[r²SCAN] Pd7Au (No. 12): mean atomic volume = 15.3 A^3/atom
[PBEsol+D3] NaGaSe2 (No. 122) (remark: doubtful: it relaxed to a cell whose proportions differ from the given one's by over 8%): mean atomic volume = 24.4 A^3/atom